DFT results

silicon (100)-(2×1) surface in which every dimer carries one NH2 group and one hydrogen atom (NH2 always on the same side of the row), reaction N-H* + SiMe3(NMe2) → N-SiMe3* + HNMe2 (SiMe3(NMe2) = (dimethylamino)trimethylsilane), 1.18 nm² cell, gas at 10 Pa / transition-state theory on ωB97M-V//r2SCAN+rVV10 (remark: r2SCAN+rVV10 missed its lab check on sticking probabilities) / lg(r_net / s⁻¹) per site, competing pathways excluded, T = 150 °C: -12.1 / lg(r_net / s⁻¹) per site, competing pathways excluded, T = 250 °C: -10.3 / lg(r_net / s⁻¹) per site, competing pathways excluded, T = 350 °C: -9.0 / lg(r_net / s⁻¹) per site, competing pathways excluded, T = 450 °C: -8.1
scission of CH3CHCH* into CH2CHCH* and H* on the (011) face of PtSi terminated by Si (axes b < a < c) / optB88-vdW//rev-vdW-DF2 (remark: the same calculation in rev-vdW-DF2 missed its lab check) / activation energy (Ea) relative to the adsorbed reactant state: 0.86 eV
gas-phase electron-impact dissociative ionization GeHF3 + e⁻ → H⁺ + GeF3 + 2e⁻ / r2SCAN-D4//ωB97X-D3(BJ) (remark: not checked against measurements) / thermodynamic energy threshold E_thr at 0 K: 17.07 eV
Ru solute at the Σ3 (111)[1-10] STGB in fcc Rh, most stable site, one solute atom per 0.75 nm² / r2SCAN meta-GGA / shortest Ru-Rh distance from the solute: 2.67 Å / q_Bader of the Ru solute: 0.23 e / local magnetic moment of the Ru solute from Hirshfeld analysis: 0.00 μ_B / ruthenium solute atomic volume from Voronoi analysis: 13.5 Å3
wurtzite GaN with 33.3% Mg and 16.7% Nb on the cation sublattice, stress-free, one quasi-random Ga24Mg16Nb8N48 cell / DFT-LDA (remark: not checked against measurements) / static dielectric constant in the c-plane, strain-clamped: 11.56 / static dielectric tensor component ε33 at fixed strain: 14.23
cubic NiSi2 (Fm-3m), Ge dopant on a Ni site (Ge(Ni)) / RPBE (remark: not checked against measurements; the real crystal may never be dilute in its defects) / ΔEf relative to the most stable Ge site (Ni-rich limit set by E_f = 0 for a native defect): 2.45 eV / ΔEf relative to the most stable Ge site (Si-rich limit set by E_f = 0 for a native defect): 0.48 eV / defect formation energy relative to the lowest-energy Ge site, with chemical potentials halfway between their extremes: 1.46 eV
MgO, C dopant on an O site (C(O)), charge 0, spin 1, about D3d symmetry, nucleus: O with 6 Mg at 2.10 to 2.14 Å, 2.97 Å from the atom with the most spin, mean of 6 alike / DD-PBE0 on HSE06 geometries / Fermi contact hyperfine coupling a_iso of ¹⁷O: -8.89 MHz / uniaxial hyperfine constant b of the oxygen-17 nucleus (A∥ = a + 2b): -3.18 MHz / e²qQ/h for ¹⁷O: 0.30 MHz / local spin population from Voronoi analysis: 0.036 electrons
Mo(PhMe) adsorbed on Mo(110) / rev-vdW-DF2 / minimum Mo(ads)-Mo(surf) bond distance: 2.39 Å / d_min(C–Mo), adsorbate C to surface Mo: 2.21 Å / largest C-C bond length inside the adsorbate: 1.50 Å / r(Mo–C) within the adsorbate: 2.50 Å / r(Mo–H) within the adsorbate: 2.13 Å
wurtzite-structure (B4) CoO(0001) with 5.7 bridging OH per nm², standing in for the native oxide of cobalt, reaction Hf(NEtMe)4 → Hf(NEtMe)3* + NEtMe* (with further changes of bonds; Hf(NEtMe)4 = tetrakis(ethylmethylamido)hafnium), 1.40 nm² cell, gas at 10 Pa / transition-state theory on HSE06-D3(BJ)//r2SCAN+rVV10 (remark: r2SCAN+rVV10 missed its lab check on sticking probabilities; a higher saddle may lie on the way; includes a rearrangement of the surface; other bonds change too; the product can fall back, so it assumes a further step that takes 1 s; with estimated vibrations) / lg(r_net / s⁻¹) per site, competing pathways excluded, T = 150 °C: 3.4 / lg(r_net / s⁻¹) per site, competing pathways excluded, T = 250 °C: 3.5 / lg(r_net / s⁻¹) per site, competing pathways excluded, T = 350 °C: 0.6 / lg(r_net / s⁻¹) per site, competing pathways excluded, T = 450 °C: -2.2
dissociative electron capture by gaseous SiF2Cl to give SiFCl⁻ and atomic fluorine / B2GP-PLYP-D3(BJ)//ωB97X-D3(BJ) (remark: not checked against measurements) / thermodynamic energy threshold E_thr at 0 K: 3.85 eV
gas-phase reaction TaCl4(NHEt) → TaCl4(NH2) + C2H4 / transition-state theory on PBE0-D3(BJ) (remark: not checked against measurements) / log10 of the first-order rate coefficient at the high-pressure limit, in s⁻¹, at 200 °C: -17.2 / log10 of the first-order rate coefficient at the high-pressure limit, in s⁻¹, at 300 °C: -11.7 / log10 of the first-order rate coefficient at the high-pressure limit, in s⁻¹, at 400 °C: -7.8
bare (111) face of platinum, reaction Ru(chd)(CO)3 → RuC9H8O3* (in which its Ru-C bond parts; Ru(chd)(CO)3 = tricarbonyl(1,3-cyclohexadiene)ruthenium), 1.07 nm² cell, gas at 10 Pa / transition-state theory on optB88-vdW//r2SCAN+rVV10 (remark: r2SCAN+rVV10 missed its lab check on sticking probabilities; its electronic state is in doubt; the adsorbed molecule has a nearly broken bond; the saddle may be that of another motion; with estimated vibrations) / log10[k(250 °C)/s⁻¹] for the adsorbed precursor state reacting: -4.7